Relaxed structures from a DFT study of randomly placed Zn atoms on Al sites in Al (Fm-3m); 5.8 per 100 lattice sites

They can include metastable forms, forms that only their symmetry keeps from distorting, and reference structures, such as a clean host or a free molecule. Many lattices were held, and may come from another functional. Learned potentials proposed many of the starting structures, and made any amorphous part.

A periodic cell (196 Al and 12 Zn atoms), relaxed in PBEsol with the lattice free:
208
Lattice="4.0146 -10.0229 10.0284 4.0082 -7.9972 -12.0103 14.0506 6.0116 -0.0019" pbc="T T T"
Al 18.057 -1.988 -12.008
Al 6.015 -7.998 -10
Al 8.018 -5.988 -9.994
Al 12.03 -5.989 -10.006
Al 10.007 -3.973 -9.98
Al 14.044 -3.984 -10.014
Al 18.055 -3.992 -10.004
Al 16.04 -1.985 -10.015
Al 6.016 -10.007 -8.004
Al 10.038 -9.998 -7.993
Al 4.003 -8.001 -8.002
Al 8.03 -8.001 -7.992
Al 12.03 -7.994 -7.995
Al 6.016 -5.996 -7.997
Al 10.02 -5.999 -7.994
Al 14.04 -5.993 -8.005
Al 18.062 -5.999 -7.996
Zn 8.02 -3.985 -8.015
Al 12.03 -3.991 -8.007
Al 16.055 -3.992 -7.995
Al 14.047 -1.992 -8.001
Al 16.05 0.012 -8.008
Al 6.023 -12.003 -5.989
Al 10.039 -12.007 -6.005
Al 8.027 -9.998 -5.992
Al 12.042 -10.015 -6.005
Al 6.013 -8.008 -5.995
Zn 10.035 -8.005 -5.999
Al 14.046 -8 -5.995
Al 18.058 -8.004 -5.993
Al 4.001 -6.004 -5.991
Al 8.026 -5.996 -6.005
Al 12.032 -6.008 -5.999
Al 16.053 -5.998 -5.997
Al 6.029 -4.001 -6.011
Al 10.022 -3.989 -6.024
Al 14.042 -4.003 -5.999
Al 18.067 -3.996 -5.992
Al 8.036 -2.006 -6.028
Al 12.028 -1.993 -6.016
Al 16.054 -1.991 -5.99
Al 14.055 0.011 -6
Al 16.054 2.009 -6.002
Al 10.031 -14.01 -3.989
Al 8.029 -12.004 -3.992
Al 12.045 -12.01 -3.998
Al 16.05 -12.01 -3.979
Zn 6.022 -10.003 -4.002
Al 10.035 -9.999 -4.001
Al 14.046 -10.013 -3.994
Al 18.06 -10.009 -3.982
Al 4.011 -8.011 -3.992
Al 8.024 -8.003 -4.007
Al 12.037 -8.01 -3.999
Al 16.055 -7.998 -3.989
Al 20.067 -8.003 -3.991
Al 6.014 -6 -3.995
Al 10.028 -6.005 -4.01
Al 14.046 -6.005 -3.99
Al 18.068 -5.993 -3.995
Al 4.009 -4.001 -4.003
Al 8.026 -3.994 -3.994
Al 12.035 -3.998 -4.007
Al 16.052 -4.003 -3.991
Al 6.03 -1.995 -4.003
Al 10.027 -1.998 -3.999
Al 14.048 -1.991 -4.004
Al 8.029 -0.002 -4.006
Al 12.041 0.008 -4.006
Zn 16.058 0.006 -3.999
Al 14.058 2.007 -4.005
Al 10.027 -16.016 -1.98
Al 8.026 -14.017 -1.984
Al 12.036 -14.008 -1.976
Al 16.05 -14.008 -1.974
Al 6.022 -12.006 -1.999
Al 10.041 -12.009 -1.986
Al 14.036 -12.014 -1.974
Zn 18.046 -12.009 -1.99
Al 8.022 -10.006 -2.001
Al 12.041 -10.015 -1.983
Al 16.055 -10.008 -1.979
Al 20.061 -10.012 -1.985
Al 6.02 -8.015 -2.002
Al 10.031 -8.002 -1.996
Al 14.05 -8.014 -1.984
Al 18.057 -8.002 -1.979
Al 4.002 -6.003 -1.995
Al 8.023 -6.003 -1.996
Al 12.037 -6.002 -1.996
Al 16.056 -6.009 -1.981
Al 2.007 -4.011 -1.998
Al 6.022 -3.991 -1.996
Al 10.028 -3.998 -1.998
Al 14.046 -4 -1.994
Al 18.069 -4.002 -2
Al 4.011 -1.995 -1.999
Zn 8.027 -1.992 -2.005
Al 12.045 -1.999 -1.998
Al 16.054 -1.987 -1.998
Al 6.027 0.003 -1.998
Al 10.033 0 -2.003
Al 14.058 0.007 -2.001
Al 12.042 2.009 -2.005
Al 14.05 4.011 -2.005
Al 8.025 -16.016 0.023
Al 10.046 -14.008 0.027
Al 8.028 -12.014 0.011
Zn 12.048 -12.013 0.024
Al 16.052 -12.013 0.022
Al 6.017 -10.015 0.011
Al 10.04 -10.015 0.006
Al 14.046 -10.023 0.024
Al 18.053 -10.01 0.012
Al 4.005 -8.006 0.003
Al 8.03 -8.008 0.01
Al 12.039 -8.007 0.01
Zn 16.044 -8.014 0.015
Al 20.072 -8.003 0.015
Al 6.019 -6.008 0.004
Al 10.033 -6.005 0.013
Al 14.051 -6.012 0.01
Al 18.059 -6.011 0.013
Al 4.011 -4.008 0.009
Al 8.026 -3.993 0
Al 12.041 -4.006 0.014
Al 16.056 -3.999 0.006
Al 2.006 -2 0.001
Al 6.026 -1.997 0.002
Al 10.029 -2 -0.001
Al 14.052 -1.995 0.008
Al 4.012 0.011 0.003
Al 8.031 -0.005 0
Al 12.044 0.006 0.001
Zn 16.048 0.005 -0.001
Al 6.02 2.016 0.008
Al 10.038 2.002 0.004
Al 14.051 2.007 -0.001
Al 12.037 4.012 0.001
Al 8.026 -14.019 2.025
Al 6.025 -12.018 2.022
Al 10.052 -12.023 2.005
Zn 14.032 -12.02 2.006
Al 8.035 -10.016 2.012
Al 12.048 -10.027 2.005
Al 16.053 -10.013 2.015
Al 6.021 -8.013 2.008
Al 10.039 -8.012 2.016
Al 14.053 -8.011 2.01
Al 18.056 -8.011 2.008
Al 4.006 -6.012 2.001
Al 8.028 -5.999 2.013
Al 12.04 -6.012 2.02
Al 16.053 -6.011 2.004
Al 2.005 -4.014 1.998
Al 6.028 -4.003 2.016
Al 10.028 -4.006 2.018
Al 14.044 -4.007 2.016
Al 18.064 -4.004 2.011
Al 4.019 -1.998 2.005
Al 8.029 -2.007 2.019
Al 12.036 -2.002 2.009
Al 16.056 -1.995 2.003
Al 6.021 0.006 2.004
Al 10.033 -0.002 2.012
Al 14.055 0.003 2
Al 12.045 2.005 2.01
Al 8.039 -12.016 4.02
Al 6.026 -10.015 4.02
Al 10.04 -10.016 4.016
Al 14.048 -10.024 4.01
Al 4.018 -8.014 4.013
Al 8.03 -8.012 4.015
Al 12.041 -8.018 4.016
Al 16.058 -8.008 4.018
Al 6.025 -6.005 4.008
Al 10.028 -5.998 4.025
Al 14.047 -6.01 4.019
Al 18.064 -6.006 4.015
Al 4.014 -4.007 4.007
Zn 8.034 -4.008 4.015
Al 12.033 -4.008 4.027
Al 16.054 -4.006 4.01
Al 10.028 -2.02 4.023
Al 14.045 -2.004 4.012
Al 12.041 -0.006 4.011
Al 16.06 0 4.012
Al 6.023 -12.018 6.024
Al 8.031 -10.013 6.025
Al 6.025 -8.011 6.019
Al 10.037 -8.017 6.022
Al 14.047 -8.013 6.02
Al 4.019 -6.012 6.013
Al 8.035 -5.997 6.01
Al 12.035 -6.01 6.025
Al 16.059 -6.01 6.02
Zn 10.031 -4.01 6.019
Al 14.05 -4.009 6.022
Al 18.061 -4.007 6.018
Al 12.036 -2.013 6.023
Al 16.057 -2.005 6.013
Al 6.019 -10.018 8.025
Al 4.01 -8.019 8.021
Al 8.032 -8.011 8.026
Al 12.044 -8.017 8.029
Al 10.037 -6.009 8.022
Al 14.048 -6.011 8.031
Al 16.049 -4.011 8.029

A periodic cell (196 Al and 12 Zn atoms), relaxed in PBEsol with the lattice free:
208
Lattice="4.0692 -8.0084 -12.0014 -12.0463 4.0609 -7.9848 8.0231 12.0357 -4.0544" pbc="T T T"
Al -1.973 4.073 -22.016
Al 0.043 6.081 -22.034
Al -5.982 -1.934 -20.017
Al -3.974 0.064 -20.017
Al -1.969 2.081 -20.007
Zn -3.985 4.07 -20.018
Al 0.041 4.067 -20.021
Al -1.981 6.057 -20.022
Al 2.049 6.071 -20.043
Al 0.034 8.082 -20.031
Al -5.972 -3.948 -17.996
Al -3.971 -1.953 -18.009
Al -7.987 -1.943 -17.987
Al -5.976 0.059 -18.002
Al -1.961 0.05 -18.013
Al 4.068 2.04 -18.021
Al -3.968 2.078 -18.02
Al 0.041 2.059 -18.02
Al 6.074 4.026 -18.033
Zn -1.975 4.067 -18.027
Al 2.054 4.056 -18.03
Al -3.976 6.058 -18.031
Al 0.029 6.062 -18.031
Al 4.057 6.055 -18.043
Al -1.973 8.083 -18.031
Al 2.036 8.073 -18.043
Zn 0.028 10.084 -18.043
Al -1.982 12.084 -18.041
Al 8.063 4.013 -16.054
Al 2.026 10.072 -16.05
Al -3.967 -3.967 -15.999
Zn 0.055 -3.979 -16.011
Al -5.984 -1.954 -15.991
Al -1.954 -1.968 -16.007
Al 2.056 -1.981 -16.01
Al -3.972 0.048 -16.011
Al 0.05 0.039 -16.009
Al 4.065 0.03 -16.018
Al -7.995 0.052 -15.989
Al 2.046 2.041 -16.019
Zn 6.063 2.027 -16.034
Al -5.988 2.056 -16.008
Al -1.967 2.058 -16.021
Al 4.056 4.036 -16.03
Al -3.977 4.062 -16.023
Al 0.028 4.057 -16.03
Al 6.059 6.044 -16.046
Al -1.98 6.061 -16.032
Al 2.043 6.058 -16.033
Al -3.994 8.075 -16.025
Al 0.029 8.078 -16.041
Al 4.048 8.059 -16.046
Al -1.983 10.082 -16.039
Al 8.064 6.028 -14.053
Al 0.051 -5.987 -14.002
Al -1.955 -3.979 -14.006
Al 2.054 -3.998 -14.013
Al -3.974 -1.965 -14
Al 0.047 -1.986 -14.013
Al 4.069 -1.985 -14.01
Al 8.073 -1.987 -14.026
Al -5.998 0.042 -13.998
Al -1.969 0.038 -14.01
Al 2.058 0.022 -14.003
Al 6.061 0.024 -14.025
Al -3.989 2.047 -14.009
Al 0.035 2.04 -14.015
Al 4.054 2.025 -14.021
Al 8.058 2.013 -14.037
Al -8.011 2.065 -13.997
Al 2.034 4.045 -14.026
Al 6.054 4.024 -14.045
Al 10.073 4.019 -14.044
Al -5.996 4.062 -14.013
Al -1.984 4.054 -14.018
Al 4.042 6.045 -14.033
Al -3.999 6.069 -14.018
Al 0.023 6.062 -14.031
Al 6.047 8.046 -14.05
Al -6.02 8.085 -14.013
Al -1.993 8.07 -14.031
Al 2.031 8.061 -14.035
Al -4.001 10.085 -14.026
Al 0.014 10.073 -14.035
Al -1.996 12.094 -14.037
Al 8.052 8.035 -12.054
Al 4.068 -7.999 -12.005
Al 2.056 -6.006 -12.003
Al 0.043 -3.988 -11.998
Al 4.062 -4.008 -12.028
Al -1.973 -1.976 -12.001
Al 2.054 -1.983 -12.009
Al 6.065 -1.994 -12.033
Al -8.008 0.047 -11.99
Al -3.987 0.039 -11.998
Al 0.031 0.025 -12.011
Zn 4.058 0.017 -12.014
Al -6.008 2.05 -11.995
Al -1.983 2.042 -12.01
Al 2.045 2.026 -12.018
Al 6.054 2.013 -12.03
Al -10.017 2.067 -11.99
Al 0.024 4.044 -12.02
Al 4.041 4.035 -12.027
Al 8.059 4.02 -12.045
Al -8.024 4.061 -12.003
Al -4 4.054 -12.012
Al 2.027 6.048 -12.025
Al 6.048 6.031 -12.044
Al 10.072 6.027 -12.047
Al -6.014 6.068 -12.01
Al -1.993 6.059 -12.022
Al 4.036 8.048 -12.039
Al -4.008 8.07 -12.021
Al 0.012 8.062 -12.03
Al -6.029 10.084 -12.022
Al -2.003 10.074 -12.03
Al 2.022 10.063 -12.038
Al -4.021 12.084 -12.021
Al 0.004 12.082 -12.048
Al -2.006 14.09 -12.045
Al 2.047 -3.998 -10.004
Al -3.991 -1.971 -9.993
Al 0.03 -1.985 -10.003
Al 4.055 -1.996 -10.02
Al -6.008 0.045 -9.991
Al -1.982 0.03 -10.001
Al 2.045 0.018 -10.02
Al 6.054 0.007 -10.036
Al -3.996 2.043 -10
Al 0.021 2.031 -10.013
Al 4.043 2.019 -10.025
Zn -8.024 2.055 -10
Al -1.995 4.046 -10.015
Al 2.026 4.035 -10.015
Al 6.05 4.021 -10.036
Al -10.033 4.063 -9.992
Al -6.024 4.052 -10.004
Al 0.013 6.048 -10.021
Al 4.035 6.039 -10.03
Al 8.049 6.025 -10.044
Al -8.034 6.077 -10.007
Al -4.011 6.055 -10.013
Al 6.043 8.04 -10.044
Al -6.019 8.073 -10.01
Al -2.003 8.059 -10.025
Al 2.02 8.05 -10.03
Al 4.027 10.047 -10.041
Al -4.02 10.07 -10.019
Al 0.004 10.066 -10.036
Al -2.015 12.076 -10.033
Al 2.013 12.063 -10.044
Al -0.002 14.078 -10.046
Al -1.983 -1.986 -7.998
Al 2.037 -1.989 -8.002
Al -3.996 0.03 -7.994
Al 0.03 0.02 -8.003
Al 4.039 0.008 -8.014
Al -6.016 2.044 -8.001
Al -1.992 2.034 -8.005
Al 2.026 2.019 -8.01
Al 6.048 2.013 -8.031
Al -4.007 4.045 -8.004
Al 0.008 4.038 -8.013
Al 4.033 4.03 -8.021
Al -8.026 4.051 -8.003
Al -2.004 6.049 -8.016
Al 2.024 6.042 -8.014
Al 6.034 6.029 -8.031
Al -6.022 6.057 -8.005
Al 4.026 8.041 -8.023
Al 8.045 8.033 -8.048
Al -4.017 8.062 -8.012
Al 0.006 8.052 -8.025
Al 6.029 10.043 -8.044
Al -2.008 10.063 -8.025
Al 2.015 10.05 -8.031
Al 4.019 12.044 -8.041
Al -0.001 12.066 -8.036
Al 6.019 12.042 -6.052
Al 0.031 -1.988 -5.999
Al -1.991 0.018 -6.001
Zn 2.024 0.016 -6.01
Al -4.004 2.034 -5.994
Al 0.019 2.021 -6.01
Al 4.023 2.007 -6.018
Al -6.014 4.043 -5.994
Al -2.002 4.033 -6
Al 2.022 4.034 -6.019
Al -4.012 6.042 -6.003
Al 0.002 6.039 -6.013
Zn 4.022 6.035 -6.03
Al 6.019 8.032 -6.038
Al -2.01 8.051 -6.019
Al 2.018 8.051 -6.016
Zn 4.013 10.043 -6.04
Al 8.03 10.033 -6.047
Al 0.015 0.017 -4.003
Al -6.015 2.029 -3.99
Al -2.001 2.023 -4
Al 2.006 2.015 -4.005
Al 0.009 4.016 -3.994
Al 4.013 4.025 -4.023
Al 2.011 6.022 -4.02
Al 4.002 8.04 -4.044
Al 6.01 10.032 -4.045
Zn -0.006 2.004 -2.007
Zn 1.99 4.006 -2.025

A periodic cell (196 Al and 12 Zn atoms), relaxed in PBEsol with the lattice free:
208
Lattice="0.009 8.0101 11.9841 -0.0108 -12.0121 7.9872 16.0304 0.0155 0.0017" pbc="T T T"
Al 4.012 0.006 0.001
Al 12.019 0.013 0.007
Al -0.002 -1.996 1.998
Al 4.001 -1.993 1.998
Al 8.013 -1.991 1.999
Zn 12.028 -1.985 1.997
Al 2.005 0.009 2.001
Al 6.015 0.014 1.998
Al 10.027 0.007 2.002
Al 14.017 0.016 2.001
Al 1.997 -6.003 3.993
Al 10.012 -5.996 3.996
Al 14.02 -5.991 3.994
Al -0.001 -3.995 4.001
Al 4.002 -4.002 3.99
Al 8.01 -3.996 3.998
Al 12.018 -3.989 3.987
Al 1.997 -1.997 3.998
Al 6.008 -1.992 3.994
Al 10.025 -1.993 3.99
Al 14.023 -1.984 3.998
Al 4.008 0.009 3.996
Al 8.018 0.013 3.996
Al 12.026 0.01 3.995
Al 16.027 0.014 4.006
Al 2.002 2.011 3.998
Al 6.017 2.008 3.995
Al 10.024 2.019 3.995
Al 14.03 2.02 4.003
Al 2.003 -8.005 5.993
Al 6.002 -8.003 5.993
Al 10.007 -8 5.995
Al 14.016 -7.994 5.997
Al -0.005 -6.01 5.988
Al 3.999 -5.999 5.995
Al 8.008 -6.006 5.993
Al 12.02 -5.988 5.992
Al 1.998 -3.996 5.996
Al 6.003 -4.001 5.989
Al 10.014 -3.999 5.997
Al 14.028 -3.985 5.989
Al 4.006 -2.003 5.993
Al 8.016 -1.997 5.987
Al 12.018 -1.991 5.995
Zn 16.023 -1.983 5.987
Al 2 -0.002 5.992
Al 6.013 0.002 5.998
Al 10.017 0.011 5.992
Al 14.03 0.01 6.004
Al 0.002 2.012 5.995
Al 4.013 2 5.99
Al 8.017 2.012 5.995
Al 12.026 2.007 5.997
Al 2.007 4.002 5.99
Al 10.026 4.013 6.001
Al -0.007 -12.007 7.985
Al 8.003 -12 7.989
Al 2.002 -9.998 7.99
Al 6.003 -9.995 7.985
Al 10.002 -9.984 7.996
Al 14.018 -9.995 7.993
Al -0.006 -8 7.995
Zn 3.999 -8 7.985
Zn 8 -7.996 7.988
Al 12.016 -7.995 7.997
Al 2.003 -6.003 7.992
Al 6.002 -6.003 7.986
Al 10.007 -6.013 7.995
Al 14.025 -5.989 7.995
Al -0.003 -4.005 7.984
Zn 4.005 -4.004 7.98
Al 8.01 -4.001 7.986
Al 12.015 -3.994 7.991
Al 2.001 -2.004 7.986
Al 6.005 -2.009 7.985
Al 10.014 -1.991 7.993
Al 14.029 -1.99 7.984
Al 0.005 -0.006 7.988
Al 4.007 0.002 7.996
Al 8.014 0.003 7.992
Al 12.015 0.01 8
Al 2.01 1.998 7.994
Al 6.014 2.008 7.989
Al 10.019 2.006 7.999
Al 14.028 2.016 7.995
Al 0.006 4.009 7.995
Al 4.013 4.006 7.983
Al 8.017 4.015 7.988
Al 12.03 4.01 7.993
Al 3.999 -9.992 9.981
Al 8.018 -9.99 9.98
Al 12.011 -9.982 9.99
Al 16.019 -9.997 9.996
Al 1.986 -7.997 9.99
Al 6.008 -8.002 9.976
Zn 10.007 -7.996 9.981
Al 14.037 -7.986 9.999
Al 4.004 -6.003 9.978
Al 8.019 -6.01 9.98
Al 12.012 -5.999 9.99
Zn 16.023 -5.982 9.983
Al 1.999 -4.009 9.98
Al 6.007 -4 9.981
Al 10.017 -3.994 9.987
Al 14.023 -3.99 9.986
Al 0.001 -1.993 9.985
Al 4 -2.008 9.976
Al 8.017 -1.992 9.984
Al 12.021 -1.982 9.991
Zn 2.005 0.001 9.981
Al 6.011 0.004 9.988
Zn 10.019 0.007 9.986
Al 14.019 0.016 9.996
Al 0.009 1.992 9.984
Al 4.005 2.006 9.989
Al 8.021 2.002 9.984
Al 12.02 2.007 10
Al 2.005 4.013 9.985
Al 6.017 4.005 9.986
Al 10.023 4.018 9.987
Al 14.036 4.015 9.991
Al 4.017 6.01 9.985
Al 8.024 6.015 9.99
Al 12.03 6.019 9.987
Zn 16.031 6.021 9.989
Zn -0.008 -8.005 11.979
Al 4.007 -8.001 11.98
Al 8.017 -8 11.977
Al 12.01 -7.993 11.985
Al 1.982 -6.011 11.977
Al 6.009 -5.997 11.982
Al 10.018 -5.999 11.982
Al 14.037 -5.994 11.979
Al 4.001 -4.006 11.983
Al 8.015 -3.994 11.978
Al 12.026 -3.995 11.987
Al 16.026 -3.988 11.975
Al 2.003 -1.996 11.976
Al 6.011 -2 11.983
Al 10.028 -1.978 11.976
Al 14.02 -1.984 11.987
Al 0.008 0.003 11.982
Al 4.005 0.002 11.975
Al 8.022 0.008 11.98
Zn 12.019 0.013 11.976
Al 2.008 2.001 11.98
Al 6.017 2.01 11.986
Al 10.028 1.998 11.975
Al 14.026 2.015 11.988
Al 4.015 4.011 11.987
Al 8.024 4.01 11.983
Al 12.027 4.025 11.992
Al 16.033 4.025 11.98
Al 2.005 6.014 11.979
Al 6.02 6.015 11.984
Al 10.031 6.02 11.993
Al 14.035 6.025 11.986
Al 6.007 -8 13.971
Al 14.021 -7.993 13.975
Al -0.005 -6.012 13.974
Al 3.996 -6.001 13.977
Al 8.013 -5.995 13.978
Al 12.027 -5.992 13.985
Al 2 -4 13.973
Al 6.008 -3.999 13.982
Al 10.02 -3.989 13.975
Al 14.026 -3.989 13.987
Al -0.001 -2.008 13.98
Al 4.009 -1.996 13.978
Al 8.017 -1.998 13.979
Al 12.024 -1.98 13.979
Al 2.004 0.005 13.983
Al 6.017 0.006 13.975
Al 10.026 0.012 13.978
Al 14.026 0.016 13.977
Al 4.014 2.005 13.98
Al 8.022 2.017 13.982
Al 12.025 2.006 13.976
Al 16.03 2.031 13.984
Al 2.009 4.008 13.978
Al 6.018 4.016 13.984
Al 10.028 4.016 13.979
Al 14.027 4.029 13.986
Al 1.996 -6.003 15.979
Al 6.006 -6.001 15.974
Al 10.018 -5.991 15.977
Al 14.027 -5.994 15.986
Al 0 -4.012 15.98
Al 4.005 -3.998 15.975
Al 8.014 -3.997 15.978
Al 12.021 -3.987 15.978
Al 2.004 -2.001 15.975
Al 6.012 -1.997 15.975
Al 10.019 -1.992 15.979
Al 14.027 -1.986 15.981
Al 4.013 0.005 15.978
Al 8.017 0.007 15.972
Al 12.022 0.014 15.986
Al 16.03 0.017 15.976
Al 6.016 2.008 15.976
Al 1.998 -4.004 17.974
Al 6.009 -3.998 17.971
Al 10.016 -3.99 17.979
Al 14.032 -3.993 17.976
Al 0.002 -1.994 17.976
Al 4.006 -1.999 17.977
Al 8.013 -1.988 17.976
Al 12.024 -1.996 17.98
